formula  symmetry  system  method  maximum first-shell bond length around silicon [angstrom]  mean transverse normal strain [%]
ordered Sn0.5Si0.5O2  Cmmm, #65  +0.5% uniaxial strain along [100]  PBE  1.878  -0.103